Calculated properties

| crystal | symmetry | system | method | remark | result |
|---|---|---|---|---|---|
| amorphous oxide with a metal composition of In:Ga:Zn = 5:1:3 | - | In atom (neighbours O at 2.06, 2.09, 2.12, 2.19 and 2.32 Å; nearest metal In at 3.06 Å; 2.27 Å from the defect) at an O vacancy (charge +2; the missing O was bonded to 3 In; nearest metals In at 2.3 Å, In at 2.6 Å, In at 2.6 Å, Zn at 2.9 Å and In at 2.9 Å) | LAK on r²SCAN geometries | such values missed their lab check, which had only other elements; a learned potential made the glass | C_Q (e²qQ/h) of ¹¹⁵In -213 MHz; asymmetry parameter η of the electric field gradient tensor 0.40 |
| Ge-H bond oxidation by aqueous HO₂⁻ (SiGe cluster model GeH(SiH₃)F-H) | - | with 3 extra water molecules treated explicitly, 1 mol L⁻¹ etchant, oxidation via a multistep mechanism | ωB97M-V/C-PCM//B3LYP-D4 | this method missed its lab check; no saddle was found, so a constrained structure stands in for it | relative Gibbs energy of TS1 (Ge-O formation, 25 °C, separated reactants taken as zero) 22.6 kJ mol⁻¹ |
| gas-phase reaction PH2(tBu) + NH3 → PH2(NH2) + isobutane | - | - | PBE0-D3(BJ) | not checked against measurements; the barrier from the reactants' complex may be much higher | single-step enthalpy barrier at 298 K from separated reactants 267.2 kJ mol⁻¹; Eyring activation entropy of one step at 298 K and 1 bar, with separated reactants as reference -145 J/(mol K) |
| gas-phase reaction ZrF4(OMe2) → ZrF4 + Me2O | - | - | a collision-limit estimate on r²SCAN-D4//PBE0-D3(BJ) | not checked against measurements | log10 of the upper limit to the high-pressure-limit rate constant (s⁻¹) at 200 °C 8.5; log10 of the upper limit to the high-pressure-limit rate constant (s⁻¹) at 300 °C 10.1; log10 of the upper limit to the high-pressure-limit rate constant (s⁻¹) at 400 °C 11.1 |
| alpha-quartz SiO2 | P3221 | Sc on Si's site, net spin 2 μB at charge +1 and 1 μB at charge 0, in a metastable form at charge +1 | r²SCAN | the same atoms are lower as another defect; one charge would lose its carrier to a band; from an extrapolated curve; such barriers missed their lab check, and real ones can be far lower | non-radiative hole-capture barrier by Marcus theory, starting from charge state 0 0.19 eV |
| the 180° domain wall on (010) in polar orthorhombic (Pca21) Hf0.986Si0.014O2 | - | with the tetragonal pattern kept and the polar layers in register, one random arrangement of 216 sites | PBEsol on r²SCAN+rVV10 geometries | not checked against measurements; the walls aren't all flat; a lower form on the path isn't counted | domain wall formation energy (DWE) 320 mJ/m² |
| amorphous organosilicate dielectric (SiCOH) with a CH₂ bridge fraction of 0.25 (model composition Si₃₂C₁₆O₄₈H₃₂) | - | one Ar atom, saddle-point configuration, bottleneck ring of one model cell (8 Si, 3 C, 5 O), center-to-nearest-atom distance 1.76 Å in the undisturbed glass, minimum contact distance 2.32 Å (Ar···H) | r²SCAN+rVV10 | the glass is a bond-switching model | argon partial charge from Bader analysis -0.01 e; Δr_max of the host atoms 0.85 Å; E_strain (glass) 0.31 eV |
| substitutional P on Al sites at the Al₃Sc(111)/O-terminated α-quartz SiO₂(0001) coincidence interface | - | substitution at the most open Al site, coverage one solute per 0.87 nm², 3 and 4 surface cells matched, relative rotation 30°, SiO₂ strained 1.7% and 1.7% | r²SCAN | not checked against measurements; an idealized interface, with no sites tried inside the SiO2; the partner has distorted; a lower structure may exist; the solute relaxes over 1 Å off that site | solute binding energy relative to a substitutional site in bulk Al₃Sc, negative if bound -1.16 eV |
| Sr3In11 | Immm | r2SCAN structure, axes a < b < c | r²SCAN+SOC | - | specific Sharvin conductance, (001) plane 0.339 ×10¹⁵ S/m²; specific Sharvin conductance, (100) plane 0.366 ×10¹⁵ S/m²; specific Sharvin conductance, (010) plane 0.301 ×10¹⁵ S/m²; specific Sharvin conductance, (110) plane 0.359 ×10¹⁵ S/m²; specific Sharvin conductance, (101) plane 0.361 ×10¹⁵ S/m²; specific Sharvin conductance, (011) plane 0.329 ×10¹⁵ S/m² |
| wz-CoO(0001) with 5.7 bridging OH nm⁻², as a model of the native oxide on cobalt | - | reaction BuSH → SBu* + H* (by S-H scission; BuSH = butanethiol), supercell area of 1.40 nm² | optB88-vdW//r²SCAN+rVV10 | not checked against measurements; this method nearly closes the oxide's gap | reaction energy from the separated reactants to the adsorbed products, with the surface annealed -1.57 eV |
| aqueous oxidation of the Si-Si bond of SiH(OSiH3)(SiH3)-SiH3 (a cluster model of silicon's native oxide) by H2O2 | - | with 3 extra water molecules treated explicitly, 1 mol L⁻¹ etchant, oxidation via a multistep mechanism | ωB97M-V/SMD//B3LYP-D4 | this method missed its lab check | electronic energy of the entrance-channel complex relative to the separated-reactant asymptote -26.5 kJ mol⁻¹; electronic energy change from the isolated reactants to the first TS (silicon–oxygen bond formation and 2 hydrogen transfers) 21.0 kJ mol⁻¹; electronic energy of the adduct intermediate relative to the separated reactants 19.0 kJ mol⁻¹; electronic energy of the second transition state relative to the separated reactants (Si-O forms, Si-Si breaks, O-O breaks and 2 H transfers) 38.1 kJ/mol; electronic energy change from the isolated reactants to the product complex -559.5 kJ mol⁻¹ |
| clean W(110) | - | reaction MoCl5 → MoCl4* + Cl* at a full inhibitor layer of acetylacetone (enol) (bound by Hacac → C5H7O2* + ½ H2; 2.7 per nm²), less one molecule per cell,, surface cell area 1.48 nm², p = 10 Pa | transition-state theory on rev-vdW-DF2//r²SCAN+rVV10 | not checked against measurements; from a constrained structure, not a true saddle; its electronic state is in doubt; other bonds change too; with estimated vibrations | Arrhenius activation energy of the reaction from the adsorbed state at 400 °C 0.38 eV; log10 of the rate constant from the adsorbed state in s⁻¹ at 400 °C 10.4; log10 of the reverse rate constant in s⁻¹ at 400 °C 10.5; log10 of the forward rate per site in s⁻¹ at 400 °C, ignoring the reverse reaction 4.1 |
| an isolated pair of neutral Se and Re atoms | - | lowest electronic state found, spin-unrestricted | scalar-relativistic CCSD(T) | unlike r2SCAN's | net number of unpaired spins at a separation of 1.8 Å 1; net number of unpaired spins at a separation of 2 Å 3 |
| gas-phase ion-pair formation e⁻ + SnEt3Cl → SnEt3⁺ + Cl⁻ + e⁻ | - | - | B2GP-PLYP-D3(BJ)//ωB97X-D3(BJ) | not checked against measurements | thermochemical threshold at 0 K 6.84 eV |
| PdH | Fm3̄m, No. 225 | - | optB88-vdW//rev-vdW-DF2 | not checked against measurements; counts from a falsely ferromagnetic state of an element; has imaginary modes | harmonic formation free energy at 200 °C relative to solid Pd and gaseous H₂ at 1 bar 0.005 eV/atom; harmonic formation free energy at 300 °C relative to solid Pd and gaseous H₂ at 1 bar 0.015 eV/atom; harmonic formation free energy at 400 °C relative to solid Pd and gaseous H₂ at 1 bar 0.024 eV/atom |
| amorphous Si₃N₄ film surface with NH₂ and NH site densities of 4.3 and 4.3 nm⁻², respectively | - | RuO4 adsorbed on a full inhibitor layer of hexafluoroacetylacetone (enol) (bound by Hhfac + NH2* → C5HO2F6* + NH3; 1.7 per nm²), supercell area of 1.16 nm² | r²SCAN+rVV10 | one patch of a glass that a learned potential made; the slab has a lower form | shortest oxygen–silicon distance, from the molecule to the surface 3.10 Å; h(Ru) of the precursor above the uppermost heavy atom of the unperturbed layer -1.7 Å; net charge of the adsorbed molecule by Bader charge analysis -0.18 e |
| BCl₃ on Ru(0001) with one hcp-hollow O per four surface Ru atoms in a (2×2) arrangement | - | coverage 0.99 × 10¹⁴ cm⁻², molecular state | r²SCAN+rVV10 | not checked against measurements; at best metastable, as a reacted form is lower in r2SCAN+rVV10 | electronic adsorption energy ΔE_ads, exothermic negative -1.09 eV |
| a 6-atom Ta cluster on bare monoclinic HfO2(-111) | - | - | r²SCAN+rVV10 | this method missed its lab check; reactions weren't searched for, so a lower one may exist | energy of the surface-bond-breaking configuration relative to the lowest-energy intact configuration 0.01 eV |
| interfacial Si dangling bond (C₃ back-bonds) at nitrided SiO₂ on polar 4H-SiC | - | 0.7 Å into the 4H-SiC from interface 1, the Si face, (0001), of 4H-SiC against nitrided SiO2, total charge +1, reaction: Si-H + H on an anion → bare Si + H2 | HISS + transition-state theory with a kT/h prefactor | one path at one site in one model; the same calculation in HSE06 missed its lab check | log10 of the ZPE-corrected forward rate constant in s⁻¹ at 125 °C -1.4; log10 of the ZPE-corrected forward rate constant in s⁻¹ at 400 °C 4.7 |
| InP | F4̄3m, No. 216 | stretched along [221], otherwise unconstrained | r²SCAN | - | elastic modulus E in the small-strain limit 102 GPa |
| CO adsorbed on Al-terminated RuAl(100) | - | - | rev-vdW-DF2 | this method missed its lab check | adsorbate binding energy (negative = attractive) -0.86 eV; formation energy w.r.t. CH₄(g) + H₂O(g) + H₂(g) 1.89 eV |
| Cu₂O(100) with a bridging OH density of 5.6 nm⁻², as a model of the native oxide on Cu | - | reaction O-H* + WCl5 → O-WCl4* + HCl, surface cell area 1.43 nm², p = 10 Pa | transition-state theory on r²SCAN+rVV10 | this method missed its lab check on sticking probabilities; a lower, reacted state exists; with estimated vibrations | log10 of the reverse rate constant in s⁻¹ at 250 °C 8.4; log10 of the reactive sticking probability at 250 °C 0.0 |
| aqueous conversion of [Co(C7H6N2)(H2O)5]²⁺ (octahedral, quartet, ligand bound by 1 ring N, protonated at ring N) to [Co(C7H6N2)(H2O)4]²⁺ (trigonal bipyramidal, quartet, ligand bound by 1 ring N, protonated at ring N) | - | balanced by liquid water; ligand, in any protonation state: benzimidazole | ωB97M-V/SMD//B3LYP-D4 with no outer waters | not checked against measurements | ΔG°(25 °C) 19.3 kJ mol⁻¹ |
| Si | - | (Sb(Si)–Vac(Si)) defect complex, charge -2, spin 1/2, about D3d symmetry, nucleus: Si with 4 Si at 2.34 to 2.37 Å, 2.34 Å from the atom with the most spin, mean of 12 alike | DD-PBE0 on HSE06 geometries | probably depends on the cell's size; sensitive to the k-mesh; the isotropic part lacks core polarization | A_iso(²⁹Si) 3.84 MHz; A_dip(²⁹Si) (A∥ = A_iso + 2A_dip) 0.27 MHz |